First-principles data

Q: What does ωB97M-V/C-PCM//B3LYP-D4 give for the aqueous cleavage of the Si-F bond of Si(OSiH3)3-F (a cluster model of fluorinated SiO2) by H3PO4 (associative attack at 1 molar etchant, with 3 more water molecules included explicitly) (remark: this method missed its lab check; the change with temperature is unreliable)?
A: The log10 of the per-bond transition state theory rate in s⁻¹ at 80 °C in 1 M etchant is -0.8 and the log10 of the per-bond transition state theory rate in s⁻¹ at 160 °C in 1 M etchant is -0.5.

Task: estimate the LC-ωPBE-D3(BJ)/SMD//B3LYP-D4 result for the aqueous cleavage of the Si-Si bond of SiH3-SiH3 (a cluster model of silicon) by HF2⁻ (3 further explicit waters, etchant at 1 mol/L, associative path) (remark: this method missed its lab check; the change with temperature is unreliable).
Answer: log10 of the per-bond transition state theory rate in s⁻¹ at 80 °C in 1 M etchant -5.0

Q: What does LC-ωPBE-D3(BJ)/SMD//B3LYP-D4 give for the aqueous cleavage of the Al-O bond of [AlF2(H2O)3-OH2]⁺ by water (3 further explicit waters, in pure water, water exchange) (remark: this method missed its lab check; the change with temperature is unreliable; ωB97M-V's barriers on metals are below measured ones)?
A: The log10 of the per-bond transition state theory rate in s⁻¹ at 80 °C in pure H2O is 7.1 and the log10 of the per-bond transition state theory rate in s⁻¹ at 160 °C in pure H2O is 6.5.

Task: estimate the ωB97M-V/C-PCM//B3LYP-D4 result for Ge-Ge bond oxidation by HO₂⁻ in water (Ge cluster model GeH(GeH₃)₂-GeH₃) (microsolvated by 3 additional waters, 1 mol/L etchant, concerted oxidation) (remark: this method missed its lab check; the change with temperature is unreliable; ωB97M-V's barriers for Ge and SiGe are far above those from measured etch rates).
Answer: log10 of the per-bond transition state theory rate in s⁻¹ at 80 °C in 1 M etchant -4.8

Task: estimate the r²SCAN-D4/SMD//B3LYP-D4 result for the aqueous cleavage of the Si-O bond of SiH2(SiH3)-OH (a cluster model of silicon) by HF2⁻ (3 further explicit waters, etchant at 1 mol/L, associative path) (remark: this method missed its lab check; the change with temperature is unreliable).
Answer: log10 of the per-bond transition state theory rate in s⁻¹ at 80 °C in 1 M etchant 4.3

Q: What does ωB97M-V/C-PCM//B3LYP-D4 give for the breaking of the Ge-O bond in a cluster model of GeO₂, Ge(OH)₃-OGeH₃, on reaction with F⁻ in the aqueous phase (associative attack at 1 molar etchant, with 3 more water molecules included explicitly) (remark: this method missed its lab check; the change with temperature is unreliable)?
A: The log10 of the per-bond transition state theory rate in s⁻¹ at 80 °C in 1 M etchant is 1.7.

Q: What does LC-ωPBE-D3(BJ)/SMD//B3LYP-D4 give for the aqueous cleavage of the Si-O bond of Si(OH)2-O in the ring Si(OH)2O(SiH2O)3 (a cluster model of SiO2) by water (helped by H3PO4) (associative attack at 1 molar etchant, with 3 more water molecules included explicitly) (remark: this method missed its lab check; the change with temperature is unreliable)?
A: The log10 of the per-bond transition state theory rate in s⁻¹ at 80 °C in 1 M etchant is -2.9 and the log10 of the per-bond transition state theory rate in s⁻¹ at 160 °C in 1 M etchant is -2.3.

Q: What does DLPNO-CCSD(T)/CBS//B3LYP-D4 plus ωB97M-V/SMD solvation give for the aqueous cleavage of the Si-F bond of Si(SiH3)3-F (a cluster model of silicon after a halogen's etch) by NH3 (3 further explicit waters, etchant at 1 mol/L, associative path) (remark: this method missed its lab check; the change with temperature is unreliable)?
A: The log10 of the per-bond transition state theory rate in s⁻¹ at 80 °C in 1 M etchant is -1.9.

Task: estimate the LC-ωPBE-D3(BJ)/SMD//B3LYP-D4 result for the aqueous cleavage of the Hf-O bond of Hf(OH)3-OZr(OH)3 (a cluster model of doped or mixed HfO2) by water (microsolvated by 3 additional waters, hydrolysis in pure water) (remark: this method missed its lab check; the change with temperature is unreliable; the metal has fewer neighbors than in many solids, so may react far more easily than its film; the metal may hold too few waters; ωB97M-V's barriers on metals are below measured ones; forms with a further bridge, which can be much lower, were left out).
Answer: log10 of the per-bond transition state theory rate in s⁻¹ at 80 °C in pure H2O 3.8 and log10 of the per-bond transition state theory rate in s⁻¹ at 160 °C in pure H2O 5.3

Task: estimate the ωB97M-V/C-PCM//B3LYP-D4 result for Y-O bond breaking by aqueous H₂O₂ in the Y(OH)₂(H₂O)-OSi(OH)₃ cluster model of Y silicate without splitting the etchant's O-O bond (3 extra explicit H2O, [etchant] = 1 M, incoming ligand coordinates to the metal first) (remark: this method missed its lab check; the change with temperature is unreliable; the metal has fewer neighbors than in many solids, so may react far more easily than its film; the metal may hold too few waters; ωB97M-V's barriers on metals are below measured ones; forms with a further bridge, which can be much lower, were left out).
Answer: log10 of the per-bond transition state theory rate in s⁻¹ at 80 °C in 1 M etchant 4.6

Task: estimate the LC-ωPBE-D3(BJ)/SMD//B3LYP-D4 result for Si-O bond breaking by HF₂⁻ in the water-solvated Si(CH₃)₃-OH cluster model of a low-permittivity organosilicate (3 extra explicit H2O, [etchant] = 1 M, direct route, no adduct) (remark: this method missed its lab check; the change with temperature is unreliable).
Answer: log10 of the per-bond transition state theory rate in s⁻¹ at 80 °C in 1 M etchant -0.7

Q: What does ωB97M-V/C-PCM//B3LYP-D4 give for the aqueous cleavage of the Si-O bond of SiF3-OSi(OH)F2 (a cluster model of SiO2) by acid hydrolysis with H3O⁺ (3 further explicit waters, etchant at 1 mol/L, associative path) (remark: this method missed its lab check; the change with temperature is unreliable; probably too high, as the hydronium must stay beside the bond)?
A: The log10 of the per-bond transition state theory rate in s⁻¹ at 80 °C in 1 M etchant is -3.6 and the log10 of the per-bond transition state theory rate in s⁻¹ at 160 °C in 1 M etchant is -2.5.

Task: estimate the r²SCAN-D4/SMD//B3LYP-D4 result for the aqueous cleavage of the Si-O bond of Si(OH)3-OH by water (helped by H3PO4) (associative attack at 1 molar etchant, with 3 more water molecules included explicitly) (remark: this method missed its lab check; the change with temperature is unreliable).
Answer: log10 of the per-bond transition state theory rate in s⁻¹ at 80 °C in 1 M etchant 1.0 and log10 of the per-bond transition state theory rate in s⁻¹ at 160 °C in 1 M etchant 1.2

Q: What does ωB97M-V/C-PCM//B3LYP-D4 give for the aqueous cleavage of the Si-Si bond of SiH2(OH)-Si(SiH3)(GeH3)2 (a cluster model of SiGe) by OH⁻ (3 further explicit waters, etchant at 1 mol/L, direct path with no adduct) (remark: this method missed its lab check; the change with temperature is unreliable)?
A: The log10 of the per-bond transition state theory rate in s⁻¹ at 80 °C in 1 M etchant is 3.3.

Q: What does ωB97M-V/C-PCM//B3LYP-D4 give for hydrolytic cleavage of the vanadium–oxygen bond of the V₂O₅ model compound VO(OH)₂-OVO(OH)₂ by H2O in an aqueous medium (microsolvated by 3 additional waters, hydrolysis in pure water) (remark: this method missed its lab check; the change with temperature is unreliable; the metal has fewer neighbors than in many solids, so may react far more easily than its film; the metal may hold too few waters; ωB97M-V's barriers on metals are below measured ones; forms with a further bridge, which can be much lower, were left out)?
A: The log10 of the per-bond transition state theory rate in s⁻¹ at 80 °C in pure H2O is -2.0 and the log10 of the per-bond transition state theory rate in s⁻¹ at 160 °C in pure H2O is -1.3.

Q: What does LC-ωPBE-D3(BJ)/SMD//B3LYP-D4 give for the ethylenediamine-assisted Si–O hydrolysis step in the aqueous etching of SiO₂ (modeled by the SiF₃-OSi(OH)₃ cluster) (associative attack at 1 molar etchant, with 3 more water molecules included explicitly) (remark: this method missed its lab check; the change with temperature is unreliable)?
A: The log10 of the per-bond transition state theory rate in s⁻¹ at 80 °C in 1 M etchant is 6.7.

Task: estimate the ωB97M-V/C-PCM//B3LYP-D4 result for the aqueous cleavage of the Hf-O bond of Hf(OH)2F-OHf(OH)3 (a cluster model of HfO2) by H2O2 (keeping its O-O bond) (3 further explicit waters, etchant at 1 mol/L, a path on which the metal first binds the new group) (remark: this method missed its lab check; the change with temperature is unreliable; the metal has fewer neighbors than in many solids, so may react far more easily than its film; the metal may hold too few waters; ωB97M-V's barriers on metals are below measured ones; forms with a further bridge, which can be much lower, were left out).
Answer: log10 of the per-bond transition state theory rate in s⁻¹ at 80 °C in 1 M etchant 2.3

Task: estimate the r²SCAN-D4/SMD//B3LYP-D4 result for the aqueous reaction of HCl with Si(NH₂)₂F–NHSiH₃ (a molecular model of silicon nitride) to cleave the Si–N linkage (associative reaction path, 1 M etchant as a preformed complex, 3 added explicit waters) (remark: this method missed its lab check; the change with temperature is unreliable; probably overstates the barrier, as another protonated group would leave first; ωB97M-V's Si-N barriers are far below those from measured etch rates).
Answer: log10 of the per-bond transition state theory rate in s⁻¹ at 80 °C with 1 M preformed etchant complex -4.1

Q: What does LC-ωPBE-D3(BJ)/SMD//B3LYP-D4 give for the wet-etch reaction in which aqueous F⁻ breaks the Si-Si bond of silicon modeled as a Si(SiH₃)₂(OH)-SiH₃ cluster (associative attack at 1 molar etchant, with 6 more water molecules included explicitly) (remark: this method missed its lab check; the change with temperature is unreliable; rough, as its top isn't a saddle)?
A: The log10 of the per-bond transition state theory rate in s⁻¹ at 80 °C in 1 M etchant is -0.8.

Q: What does PBE0-D3(BJ)/SMD//B3LYP-D4 give for the aqueous reaction of HF with Si(NHSiH₃)₂F–NHSiH₃ (a molecular model of silicon nitride) to cleave the Si–N linkage (associative attack at 1 molar etchant, with 3 more water molecules included explicitly) (remark: this method missed its lab check; the change with temperature is unreliable; ωB97M-V's Si-N barriers are far below those from measured etch rates)?
A: The log10 of the per-bond transition state theory rate in s⁻¹ at 80 °C in 1 M etchant is 3.7.

Task: estimate the LC-ωPBE-D3(BJ)/SMD//B3LYP-D4 result for the cleavage of the Ge–Si bond by aqueous HF₂⁻ in the Ge(SiH₃)₃-SiH₃ cluster model of SiGe (3 extra explicit H2O, [etchant] = 1 M, direct route, no adduct) (remark: this method missed its lab check; the change with temperature is unreliable; ωB97M-V's barriers for Ge and SiGe are far above those from measured etch rates).
Answer: log10 of the per-bond transition state theory rate in s⁻¹ at 80 °C in 1 M etchant -17.3

Task: estimate the DLPNO-CCSD(T)/CBS//B3LYP-D4 plus ωB97M-V/SMD solvation result for the aqueous cleavage of the Si-B bond of SiH2(OH)-BH3⁻ (a cluster model of boron-doped silicon) by HF (3 extra explicit H2O, [etchant] = 1 M, direct route, no adduct) (remark: this method missed its lab check; the change with temperature is unreliable).
Answer: log10 of the per-bond transition state theory rate in s⁻¹ at 80 °C in 1 M etchant -0.5

Q: What does r²SCAN-D4/SMD//B3LYP-D4 give for hydrolytic cleavage of the scandium–oxygen bond of the Sc₂O₃ model compound Sc(OH)₂(H₂O)-OSc(OH)₂(H₂O) by H2O in an aqueous medium (microsolvated by 3 additional waters, hydrolysis in pure water) (remark: this method missed its lab check; the change with temperature is unreliable; the metal has fewer neighbors than in many solids, so may react far more easily than its film; the metal may hold too few waters; ωB97M-V's barriers on metals are below measured ones; forms with a further bridge, which can be much lower, were left out)?
A: The log10 of the per-bond transition state theory rate in s⁻¹ at 80 °C in pure H2O is 7.1 and the log10 of the per-bond transition state theory rate in s⁻¹ at 160 °C in pure H2O is 8.1.

Q: What does r²SCAN-D4/SMD//B3LYP-D4 give for Mo–O bond cleavage in MoO₂(OH)-OMoO₂OH (MoO₃ cluster model) by acetic acid in aqueous solution (3 extra explicit H2O, [etchant] = 1 M, incoming ligand coordinates to the metal first) (remark: this method missed its lab check; the change with temperature is unreliable; rough, as its top isn't a saddle; B3LYP-D4 and ωB97M-V disagree, so the saddle may be misplaced; the metal has fewer neighbors than in many solids, so may react far more easily than its film; the metal may hold too few waters; ωB97M-V's barriers on metals are below measured ones; forms with a further bridge, which can be much lower, were left out)?
A: The log10 of the per-bond transition state theory rate in s⁻¹ at 80 °C in 1 M etchant is 6.0.